Simulation summary

Cu₂Pd₂V (C2/m) by DFT (r2SCAN) => DOS at the Fermi level 0.39 per eV per atom
LaPd3Sn2 (C2/m) by DFT (r2SCAN) => DOS at the Fermi level 0.49 per eV per atom
Y2Sc4Si3O2 (I4/mmm) by DFT (r2SCAN) => DOS at the Fermi level 0.46 per eV per atom
BaSr2Ca6 (P42/mnm) by DFT (r2SCAN) => DOS at the Fermi level 1.31 per eV per atom
B2 AlNi by DFT (r2SCAN) => DOS at the Fermi level 0.40 per eV per atom
Ca2ScO3 (Immm) by DFT (r2SCAN) => DOS at the Fermi level 0.28 per eV per atom
C₄O₁₂RbZn₃ (R32) by DFT (r2SCAN) => DOS at the Fermi level 0.29 per eV per atom
CaCu₂Si₂Y (P3̄m1) by DFT (r2SCAN) => DOS at the Fermi level 0.25 per eV per atom
Co₂Y₂Zn₁₅ (R3̄m) by DFT (r2SCAN) => DOS at the Fermi level 0.32 per eV per atom
As₄AuCu₃La₂ (P4̄m2) by DFT (r2SCAN) => DOS at the Fermi level 0.15 per eV per atom
PdSc₃Te₂Zr₃ (P6̄2m) by DFT (r2SCAN) => DOS at the Fermi level 0.95 per eV per atom
S₁₈Sb₁₁ (P1) by r2SCAN+rVV10 => DOS at the Fermi level 0.20 per eV per atom
Ni₁₆Si₇V₆ G-phase by DFT (r2SCAN) => DOS at the Fermi level 0.64 per eV per atom
AlRh₉V₂ (P4/mmm) by DFT (r2SCAN) => DOS at the Fermi level 0.64 per eV per atom
Ba3Sr2Mg (Cmmm) by DFT (r2SCAN) => DOS at the Fermi level 0.91 per eV per atom
AlBa₂OSr (P4/mmm) by r2SCAN+rVV10 => DOS at the Fermi level 0.35 per eV per atom
C₃Sc₂V₂ (C2/m) by DFT (r2SCAN) => DOS at the Fermi level 0.52 per eV per atom
In₂SrY₃ (Pmc2₁) by DFT (r2SCAN) => DOS at the Fermi level 0.52 per eV per atom
AuGa₂LaPt (P4/nmm) by DFT (r2SCAN) => DOS at the Fermi level 0.49 per eV per atom
La₂Si (C2/m) by DFT (r2SCAN) => DOS at the Fermi level 0.33 per eV per atom
As₂S₃Sc₆Te (C2/m) by DFT (r2SCAN) => DOS at the Fermi level 0.39 per eV per atom
Pd4Zn3In (R-3m) by DFT (r2SCAN) => DOS at the Fermi level 0.39 per eV per atom
K₃NpS₆V₂ (C2/m) by DFT (r2SCAN) => DOS at the Fermi level 0.57 per eV per atom
HfSb (P213) by DFT (r2SCAN) => DOS at the Fermi level 0.40 per eV per atom